Relaxed structures from a DFT study of the reaction Ti(NMe2)3* → Ti(NMe2)2* + NMe2* (further dissociation; following Ti(NMe2)4 → Ti(NMe2)3* + NMe2*; the grafted Ti is bonded to three Co of the surface) on bare Co(0001)

They can include metastable forms and reference structures, such as a clean host or a free molecule. Learned potentials proposed many of the starting structures, and made any amorphous part.

A slab (C8Co64H24N4Ti, net moment 114.5 μB), relaxed in r2SCAN+rVV10 with the first 32 atoms held:
101
Lattice="9.8533 0 0 -4.9267 8.5332 0 0 0 25" pbc="T T F"
Co 0 1.422 6
Co 2.463 1.422 6
Co 4.927 1.422 6
Co 7.39 1.422 6
Co -1.232 3.555 6
Co 1.232 3.555 6
Co 3.695 3.555 6
Co 6.158 3.555 6
Co -2.463 5.689 6
Co 0 5.689 6
Co 2.463 5.689 6
Co 4.927 5.689 6
Co -3.695 7.822 6
Co -1.232 7.822 6
Co 1.232 7.822 6
Co 3.695 7.822 6
Co 1.232 0.711 8.001
Co 3.695 0.711 8.001
Co 6.158 0.711 8.001
Co 8.622 0.711 8.001
Co 0 2.844 8.001
Co 2.463 2.844 8.001
Co 4.927 2.844 8.001
Co 7.39 2.844 8.001
Co -1.232 4.978 8.001
Co 1.232 4.978 8.001
Co 3.695 4.978 8.001
Co 6.158 4.978 8.001
Co -2.463 7.111 8.001
Co 0 7.111 8.001
Co 2.463 7.111 8.001
Co 4.927 7.111 8.001
Co -0.01 1.425 10.047
Co 7.379 1.421 10.045
Co -1.242 3.571 10.047
Co 1.219 3.555 10.034
Co 3.69 3.558 10.036
Co -0.024 5.697 10.046
Co 2.46 5.693 10.045
Co 3.699 7.821 10.043
Co 2.476 1.416 10.05
Co 4.917 1.409 10.055
Co 6.163 3.588 10.086
Co -2.501 5.7 10.139
Co 4.943 5.676 10.099
Co -3.679 7.818 10.074
Co -1.254 7.819 10.118
Co 1.225 7.827 10.055
Co 1.192 0.746 11.936
Co 2.457 2.85 11.924
Co 4.926 2.813 11.943
Co 1.223 4.968 11.947
Co 6.173 0.733 11.982
Co 8.612 0.712 11.982
Co 7.412 2.821 11.99
Co -0.018 2.857 11.972
Co -1.269 4.984 11.991
Co 3.673 4.972 11.96
Co 0.053 7.082 11.969
Co 2.483 7.113 11.965
Co 4.927 7.112 11.965
Co 3.682 0.721 12.085
Co -2.48 7.162 12.195
Co 6.125 4.951 12.281
N -1.745 8.262 13.745
H -0.045 6.977 13.985
H 0.694 3.922 14.142
H 1.424 0.865 14.158
Ti 7.281 3.353 14.334
H 3.688 4.828 14.32
H 4.352 3.182 14.411
N 5.812 4.726 14.411
C -0.627 7.742 14.533
H 8.552 0.981 14.591
C 2.337 0.508 14.655
H 5.269 6.742 14.736
H 4.989 0.008 14.828
C 4.49 4.209 14.765
H -2.856 6.382 14.883
H 2.871 1.389 15.038
C 6.002 6.003 15.092
C 0.37 4.152 15.165
N -1.066 4.094 15.278
H 2.499 8.339 15.256
C 7.847 0.811 15.417
N 6.817 1.833 15.444
H 0.758 5.152 15.42
H -0.987 7.227 15.439
H -2.9 8.438 15.521
H 0.855 3.43 15.842
H 4.342 4.234 15.855
H 5.867 5.893 16.179
H 8.426 0.797 16.354
H 5.533 0.776 16.745
C 6.03 1.753 16.65
H 5.252 2.516 16.666
C -1.461 4.337 16.657
H 7.311 4.239 16.791
H -1.188 5.356 16.973
H -0.974 3.631 17.346
H 6.652 1.879 17.552

A slab (C8Co64H24N4Ti, net moment 114.5 μB), relaxed in r2SCAN+rVV10 with the first 32 atoms held:
101
Lattice="9.8533 0 0 -4.9267 8.5332 0 0 0 25" pbc="T T F"
Co 0 1.422 6
Co 2.463 1.422 6
Co 4.927 1.422 6
Co 7.39 1.422 6
Co -1.232 3.555 6
Co 1.232 3.555 6
Co 3.695 3.555 6
Co 6.158 3.555 6
Co -2.463 5.689 6
Co 0 5.689 6
Co 2.463 5.689 6
Co 4.927 5.689 6
Co -3.695 7.822 6
Co -1.232 7.822 6
Co 1.232 7.822 6
Co 3.695 7.822 6
Co 1.232 0.711 8.001
Co 3.695 0.711 8.001
Co 6.158 0.711 8.001
Co 8.622 0.711 8.001
Co 0 2.844 8.001
Co 2.463 2.844 8.001
Co 4.927 2.844 8.001
Co 7.39 2.844 8.001
Co -1.232 4.978 8.001
Co 1.232 4.978 8.001
Co 3.695 4.978 8.001
Co 6.158 4.978 8.001
Co -2.463 7.111 8.001
Co 0 7.111 8.001
Co 2.463 7.111 8.001
Co 4.927 7.111 8.001
Co -0.009 5.692 10.047
Co 1.229 7.831 10.047
Co 3.699 7.826 10.045
Co -0.005 1.427 10.059
Co 2.476 1.42 10.062
Co 4.914 1.414 10.074
Co 7.383 1.424 10.054
Co 1.216 3.55 10.056
Co -1.237 3.562 10.062
Co 3.692 3.558 10.054
Co 6.153 3.564 10.054
Co -2.471 5.707 10.093
Co 2.462 5.687 10.056
Co 4.926 5.686 10.061
Co -3.678 7.813 10.078
Co -1.249 7.825 10.12
Co 1.193 0.736 11.944
Co 6.169 0.732 11.99
Co 8.605 0.706 11.982
Co -0.034 2.846 12.019
Co 4.934 2.831 11.98
Co 7.377 2.841 11.994
Co 2.459 2.862 11.956
Co -1.242 4.973 11.981
Co 1.237 4.966 11.97
Co 3.703 4.971 11.984
Co 6.182 4.966 12.021
Co 0.059 7.09 11.958
Co 2.481 7.105 11.961
Co 4.928 7.093 11.96
Co 3.667 0.725 12.104
Co -2.468 7.137 12.186
N -1.822 8.254 13.735
H 1.266 0.777 14.065
H 0.019 7.212 14.076
H 8.728 0.078 14.358
H -1.015 5.167 14.418
Ti 7.465 2.707 14.547
C 2.122 0.356 14.613
H 4.687 2.499 14.634
H 4.165 4.185 14.635
H 0.685 4.709 14.605
C -0.716 7.845 14.599
H 2.507 7.557 14.926
H 4.755 0.186 14.975
C -0.311 4.642 15.078
H 2.583 1.183 15.171
C 4.771 3.445 15.185
C 3.124 8.428 15.202
N -0.72 3.276 15.281
N 6.15 3.868 15.297
H -3.207 8.166 15.338
H 5.726 5.923 15.401
N 7.243 1.058 15.496
H -1.087 7.269 15.458
H 1.191 2.725 15.95
C 6.253 5.141 15.97
H -0.267 5.19 16.033
H -2.56 5.443 16.082
H 3.74 8.139 16.069
C 0.137 2.621 16.242
H 4.316 3.306 16.18
H -0.097 1.561 16.321
C 6.556 0.904 16.762
H 1.041 8.509 16.791
H 5.889 1.744 16.949
H 5.799 5.095 16.971
H 0.031 3.076 17.238
H 7.279 0.85 17.589

A slab (C8Co64H24N4Ti, net moment 114.5 μB), relaxed in r2SCAN+rVV10 with the first 32 atoms held:
101
Lattice="9.8533 0 0 -4.9267 8.5332 0 0 0 25" pbc="T T F"
Co 0 1.422 6
Co 2.463 1.422 6
Co 4.927 1.422 6
Co 7.39 1.422 6
Co -1.232 3.556 6
Co 1.232 3.556 6
Co 3.695 3.556 6
Co 6.158 3.556 6
Co -2.463 5.689 6
Co 0 5.689 6
Co 2.463 5.689 6
Co 4.927 5.689 6
Co -3.695 7.822 6
Co -1.232 7.822 6
Co 1.232 7.822 6
Co 3.695 7.822 6
Co 1.232 0.711 8.001
Co 3.695 0.711 8.001
Co 6.158 0.711 8.001
Co 8.622 0.711 8.001
Co 0 2.844 8.001
Co 2.463 2.844 8.001
Co 4.927 2.844 8.001
Co 7.39 2.844 8.001
Co -1.232 4.978 8.001
Co 1.232 4.978 8.001
Co 3.695 4.978 8.001
Co 6.158 4.978 8.001
Co -2.463 7.111 8.001
Co 0 7.111 8.001
Co 2.463 7.111 8.001
Co 4.927 7.111 8.001
Co 2.449 1.428 10.038
Co 4.929 1.424 10.029
Co -1.235 3.566 10.05
Co 1.22 3.556 10.042
Co 6.164 3.557 10.037
Co 2.461 5.684 10.041
Co 4.918 5.689 10.041
Co -0.036 1.413 10.099
Co 7.415 1.409 10.088
Co 3.689 3.556 10.053
Co -2.464 5.715 10.072
Co -0.008 5.71 10.081
Co -3.679 7.816 10.065
Co -1.233 7.818 10.112
Co 1.206 7.811 10.061
Co 3.689 7.849 10.092
Co 6.165 0.714 11.943
Co 3.691 0.793 11.944
Co 4.939 2.868 11.945
Co 6.159 4.979 11.949
Co 1.218 0.731 11.96
Co 7.391 2.832 11.983
Co -0.01 2.857 12.026
Co 2.428 2.869 11.97
Co -1.238 4.933 11.969
Co 1.217 4.97 11.972
Co 3.687 4.981 11.971
Co 2.426 7.09 11.954
Co 4.952 7.094 11.956
Co -2.45 7.123 12.122
Co -0.014 7.104 12.137
Co 8.621 0.644 12.281
N -1.234 7.313 13.726
H 3.848 0.927 13.914
H -1.356 5.242 14.207
H 6.256 2.684 14.28
N 8.682 0.311 14.351
Ti -0.584 2.251 14.391
H 2.294 3.694 14.409
H 4.515 6.863 14.376
C 3.711 0.008 14.516
H -4.106 8.135 14.49
H 6.607 0.619 14.59
C -1.304 6.22 14.691
H 2.182 7.459 14.651
C 4.739 7.856 14.804
C 2.465 8.483 14.939
H 2.775 0.138 15.076
H 6.163 4.213 15.147
C 6.512 3.171 15.228
H -0.386 8.531 15.238
H -2.202 6.322 15.32
C 2.211 3.194 15.378
H -0.423 6.221 15.353
N 0.991 2.426 15.454
H 3.101 2.56 15.514
N 7.933 3.109 15.491
H 4.719 7.75 15.898
H 5.936 2.685 16.033
H 2.509 8.532 16.039
H 2.238 3.966 16.163
C 0.88 1.731 16.723
H 1.644 0.947 16.825
H -0.103 1.259 16.831
C -1.644 3.726 16.776
H -0.576 3.878 16.922
H -2.137 4.704 16.851
H 1.002 2.424 17.567
H 7.824 3.112 17.605

A slab (C8Co64H24N4Ti, net moment 114.5 μB), relaxed in r2SCAN+rVV10 with the first 32 atoms held:
101
Lattice="9.8533 0 0 -4.9267 8.5332 0 0 0 25" pbc="T T F"
Co 0 1.422 6
Co 2.463 1.422 6
Co 4.927 1.422 6
Co 7.39 1.422 6
Co -1.232 3.556 6
Co 1.232 3.556 6
Co 3.695 3.556 6
Co 6.158 3.556 6
Co -2.463 5.689 6
Co 0 5.689 6
Co 2.463 5.689 6
Co 4.927 5.689 6
Co -3.695 7.822 6
Co -1.232 7.822 6
Co 1.232 7.822 6
Co 3.695 7.822 6
Co 1.232 0.711 8.001
Co 3.695 0.711 8.001
Co 6.158 0.711 8.001
Co 8.622 0.711 8.001
Co 0 2.844 8.001
Co 2.463 2.844 8.001
Co 4.927 2.844 8.001
Co 7.39 2.844 8.001
Co -1.232 4.978 8.001
Co 1.232 4.978 8.001
Co 3.695 4.978 8.001
Co 6.158 4.978 8.001
Co -2.463 7.111 8.001
Co 0 7.111 8.001
Co 2.463 7.111 8.001
Co 4.927 7.111 8.001
Co 2.45 1.427 10.039
Co 4.93 1.423 10.029
Co 1.221 3.555 10.04
Co 6.166 3.556 10.037
Co 2.461 5.683 10.04
Co 4.92 5.689 10.041
Co -0.035 1.412 10.098
Co 7.416 1.407 10.088
Co -1.234 3.566 10.051
Co 3.69 3.556 10.052
Co -2.463 5.714 10.073
Co -0.007 5.71 10.082
Co -3.678 7.816 10.066
Co -1.233 7.817 10.114
Co 1.206 7.811 10.061
Co 3.69 7.848 10.091
Co 6.166 0.713 11.943
Co 3.693 0.794 11.945
Co 4.94 2.868 11.944
Co 1.218 0.732 11.963
Co 7.393 2.832 11.983
Co -0.009 2.858 12.024
Co 2.429 2.87 11.968
Co -1.237 4.934 11.972
Co 1.217 4.969 11.971
Co 3.687 4.981 11.97
Co 6.16 4.979 11.951
Co 2.426 7.089 11.95
Co 4.951 7.093 11.957
Co -2.451 7.125 12.126
Co -0.015 7.103 12.14
Co 8.622 0.643 12.28
N -1.237 7.322 13.729
H 3.863 0.936 13.909
H -1.385 5.256 14.22
H 6.239 2.674 14.289
N 8.686 0.316 14.357
Ti -0.609 2.262 14.385
H 2.23 3.769 14.371
H 4.573 6.888 14.363
C 3.719 0.02 14.515
H -4.088 8.192 14.516
H 6.604 0.579 14.585
C -1.313 6.234 14.701
H 2.217 7.429 14.662
C 4.761 7.88 14.809
C 2.475 8.463 14.944
H 2.785 0.162 15.074
H 4.55 0.006 15.236
C 6.492 3.163 15.236
H 6.134 4.202 15.157
C 2.169 3.268 15.342
H -2.204 6.352 15.338
N 0.971 2.469 15.432
H -0.426 6.227 15.354
H 3.076 2.657 15.47
N 7.915 3.116 15.496
H 4.727 7.757 15.901
H 5.924 2.671 16.043
H 2.512 8.521 16.043
H 2.182 4.044 16.125
C 0.889 1.773 16.703
H 1.669 1.003 16.796
H -0.082 1.283 16.825
C -1.664 3.738 16.779
H -0.599 3.902 16.921
H -2.17 4.709 16.855
H 1.01 2.469 17.545
H 7.814 3.121 17.611

A slab (C8Co64H24N4Ti, net moment 114 μB), relaxed in r2SCAN+rVV10 with the first 32 atoms held:
101
Lattice="9.8533 0 0 -4.9267 8.5332 0 0 0 25" pbc="T T F"
Co 0 1.422 6
Co 2.463 1.422 6
Co 4.927 1.422 6
Co 7.39 1.422 6
Co -1.232 3.556 6
Co 1.232 3.556 6
Co 3.695 3.556 6
Co 6.158 3.556 6
Co -2.463 5.689 6
Co 0 5.689 6
Co 2.463 5.689 6
Co 4.927 5.689 6
Co -3.695 7.822 6
Co -1.232 7.822 6
Co 1.232 7.822 6
Co 3.695 7.822 6
Co 1.232 0.711 8.001
Co 3.695 0.711 8.001
Co 6.158 0.711 8.001
Co 8.622 0.711 8.001
Co 0 2.844 8.001
Co 2.463 2.844 8.001
Co 4.927 2.844 8.001
Co 7.39 2.844 8.001
Co -1.232 4.978 8.001
Co 1.232 4.978 8.001
Co 3.695 4.978 8.001
Co 6.158 4.978 8.001
Co -2.463 7.111 8.001
Co 0 7.111 8.001
Co 2.463 7.111 8.001
Co 4.927 7.111 8.001
Co 2.444 1.427 10.045
Co 4.931 1.41 10.028
Co -1.246 3.568 10.023
Co 1.23 3.565 10.024
Co 3.691 3.555 10.045
Co 6.161 3.551 10.034
Co 4.918 5.693 10.032
Co -0.023 1.402 10.069
Co 7.414 1.406 10.082
Co -2.466 5.715 10.072
Co -0.007 5.706 10.092
Co 2.459 5.703 10.068
Co -3.678 7.828 10.07
Co -1.224 7.813 10.104
Co 1.225 7.796 10.093
Co 3.681 7.837 10.124
Co 6.137 0.72 11.938
Co 3.673 0.776 11.938
Co -0.012 2.853 11.939
Co 4.94 2.859 11.936
Co 3.695 4.972 11.949
Co 6.165 4.968 11.942
Co 1.189 0.746 12.011
Co 7.391 2.828 11.974
Co 2.439 2.864 11.962
Co -1.232 4.923 11.974
Co 1.231 4.976 11.996
Co 4.996 7.085 11.957
Co -2.451 7.116 12.112
Co 2.457 7.105 12.103
Co -0.028 7.077 12.169
Co 8.617 0.691 12.269
N -1.294 7.274 13.75
N 3.087 8.013 13.759
H 3.883 0.858 13.926
H 6.206 0.543 14.109
H 4.961 7.013 14.058
H 3.129 2.74 14.157
Ti 0.023 2.758 14.231
H -1.424 5.213 14.234
H 6.71 3.543 14.406
C -1.363 8.513 14.515
C 4.093 7.394 14.62
C 1.984 8.414 14.629
C -1.459 6.193 14.718
H 2.547 0.182 14.884
H 3.381 4.33 14.876
C 2.915 3.346 15.043
H 1.425 7.536 14.983
H -2.427 6.271 15.236
H 3.669 6.544 15.174
N 1.495 3.454 15.275
H 4.483 8.122 15.349
N -1.488 2.74 15.427
C 6.994 3.195 15.405
H -0.681 8.483 15.38
H 7.288 0.434 15.495
H -0.661 6.226 15.475
H 6.294 2.396 15.691
H 3.422 2.874 15.901
H 6.844 4.024 16.114
H 1.724 5.271 16.311
C 1.263 4.281 16.446
H 0.2 4.432 16.624
C -1.141 2.242 16.748
H -0.1 1.902 16.784
H 8.079 1.392 17.041
H 1.709 3.834 17.347
H -1.266 3.017 17.519

A slab (C8Co64H24N4Ti, net moment 114.5 μB), relaxed in r2SCAN+rVV10 with the first 32 atoms held:
101
Lattice="9.8533 0 0 -4.9267 8.5332 0 0 0 25" pbc="T T F"
Co 0 1.422 6
Co 2.463 1.422 6
Co 4.927 1.422 6
Co 7.39 1.422 6
Co -1.232 3.556 6
Co 1.232 3.556 6
Co 3.695 3.556 6
Co 6.158 3.556 6
Co -2.463 5.689 6
Co 0 5.689 6
Co 2.463 5.689 6
Co 4.927 5.689 6
Co -3.695 7.822 6
Co -1.232 7.822 6
Co 1.232 7.822 6
Co 3.695 7.822 6
Co 1.232 0.711 8.001
Co 3.695 0.711 8.001
Co 6.158 0.711 8.001
Co 8.622 0.711 8.001
Co 0 2.844 8.001
Co 2.463 2.844 8.001
Co 4.927 2.844 8.001
Co 7.39 2.844 8.001
Co -1.232 4.978 8.001
Co 1.232 4.978 8.001
Co 3.695 4.978 8.001
Co 6.158 4.978 8.001
Co -2.463 7.111 8.001
Co 0 7.111 8.001
Co 2.463 7.111 8.001
Co 4.927 7.111 8.001
Co 2.45 1.427 10.038
Co 4.93 1.423 10.029
Co 1.221 3.555 10.04
Co 6.166 3.556 10.037
Co 2.461 5.683 10.04
Co 4.92 5.689 10.041
Co -0.035 1.412 10.099
Co 7.416 1.408 10.088
Co -1.234 3.566 10.051
Co 3.69 3.556 10.052
Co -2.463 5.714 10.073
Co -0.007 5.709 10.082
Co -3.678 7.816 10.066
Co -1.232 7.817 10.113
Co 1.207 7.811 10.061
Co 3.69 7.848 10.092
Co 6.165 0.713 11.943
Co 3.691 0.793 11.945
Co 4.94 2.867 11.945
Co 1.218 0.731 11.963
Co 7.393 2.832 11.983
Co -0.009 2.856 12.024
Co 2.429 2.87 11.968
Co -1.237 4.933 11.971
Co 1.217 4.969 11.971
Co 3.688 4.98 11.97
Co 6.16 4.979 11.951
Co 2.426 7.089 11.952
Co 4.952 7.094 11.957
Co -2.449 7.123 12.125
Co -0.013 7.105 12.138
Co 8.62 0.643 12.281
N -1.232 7.319 13.727
H 3.849 0.935 13.913
H -1.366 5.25 14.212
H 6.239 2.689 14.281
N 8.682 0.319 14.355
Ti -0.601 2.263 14.387
H 2.234 3.775 14.386
H 4.535 6.879 14.382
C 3.712 0.015 14.515
H -4.101 8.163 14.499
H 6.603 0.605 14.589
C -1.295 6.227 14.696
H 2.197 7.451 14.664
C 4.747 7.874 14.811
C 2.468 8.481 14.945
H 2.776 0.147 15.074
H 4.542 0.006 15.238
C 6.495 3.173 15.23
H 6.14 4.214 15.155
C 2.182 3.256 15.348
H -0.403 6.221 15.341
H -2.182 6.337 15.339
N 0.978 2.465 15.437
H 3.087 2.637 15.452
N 7.917 3.117 15.491
H 4.725 7.768 15.905
H 7.437 0.005 16.044
H 5.923 2.681 16.035
H 2.211 4.016 16.146
C 0.891 1.764 16.704
H 1.664 0.986 16.794
H -0.085 1.282 16.824
C -1.663 3.731 16.778
H -0.596 3.888 16.924
H -2.162 4.706 16.857
H 1.018 2.455 17.55
H 7.809 3.113 17.605

A slab (C8Co64H24N4Ti, net moment 114 μB), relaxed in r2SCAN+rVV10 with the first 32 atoms held:
101
Lattice="9.8533 0 0 -4.9267 8.5332 0 0 0 25" pbc="T T F"
Co 0 1.422 6
Co 2.463 1.422 6
Co 4.927 1.422 6
Co 7.39 1.422 6
Co -1.232 3.556 6
Co 1.232 3.556 6
Co 3.695 3.556 6
Co 6.158 3.556 6
Co -2.463 5.689 6
Co 0 5.689 6
Co 2.463 5.689 6
Co 4.927 5.689 6
Co -3.695 7.822 6
Co -1.232 7.822 6
Co 1.232 7.822 6
Co 3.695 7.822 6
Co 1.232 0.711 8.001
Co 3.695 0.711 8.001
Co 6.158 0.711 8.001
Co 8.622 0.711 8.001
Co 0 2.844 8.001
Co 2.463 2.844 8.001
Co 4.927 2.844 8.001
Co 7.39 2.844 8.001
Co -1.232 4.978 8.001
Co 1.232 4.978 8.001
Co 3.695 4.978 8.001
Co 6.158 4.978 8.001
Co -2.463 7.111 8.001
Co 0 7.111 8.001
Co 2.463 7.111 8.001
Co 4.927 7.111 8.001
Co 4.92 1.429 10.019
Co 6.16 3.557 10.034
Co 2.465 5.693 10.043
Co 4.925 5.692 10.041
Co 3.689 7.833 10.034
Co 2.456 1.445 10.056
Co 7.377 1.418 10.055
Co 0 1.45 10.061
Co -1.216 3.553 10.073
Co 1.226 3.553 10.111
Co 3.676 3.555 10.073
Co -2.473 5.708 10.064
Co -0.009 5.708 10.068
Co -3.681 7.821 10.052
Co -1.229 7.809 10.123
Co 1.218 7.805 10.065
Co 1.225 0.68 11.932
Co 3.702 0.776 11.939
Co -1.245 4.946 11.943
Co 6.142 4.964 11.943
Co 1.247 5.051 11.948
Co 6.115 0.692 11.975
Co 8.637 0.753 11.985
Co 4.932 2.846 11.962
Co 7.398 2.842 11.99
Co 3.71 4.992 11.952
Co 2.453 7.148 11.987
Co 4.915 7.134 11.96
Co 2.453 2.842 12.125
Co -2.454 7.105 12.124
Co 0.012 2.842 12.181
Co -0.027 7.105 12.219
N 1.291 2.962 13.749
N -1.321 7.049 13.77
H 1.354 5.094 14.042
H 3.633 0.614 14.135
Ti 7.349 0.688 14.055
H 1.217 0.868 14.134
H -1.366 4.922 14.074
H 4.96 7.278 14.329
H 4.9 2.692 14.361
C 1.438 4.143 14.597
C -1.463 5.871 14.626
C 1.221 1.827 14.665
C -1.282 8.193 14.675
H 4.051 5.908 14.983
H 5.829 4.007 15.096
H 2.421 4.147 15.091
H -2.45 5.861 15.112
C 4.288 6.971 15.139
N 6.721 2.089 15.23
C 5.557 2.945 15.2
N 3.103 7.795 15.172
H 0.303 1.87 15.269
H -0.37 8.178 15.29
H 2.08 1.831 15.352
H 0.664 4.159 15.378
H -0.697 5.871 15.413
H -2.146 8.18 15.354
H 4.974 2.841 16.131
H 4.845 7.053 16.087
H 1.907 6.463 16.307
C 2.303 7.488 16.345
C 7.516 2.357 16.415
H -1.92 3.375 16.395
H 1.456 8.173 16.432
H 8.348 1.654 16.497
H 6.909 2.269 17.328
H 2.9 7.576 17.266
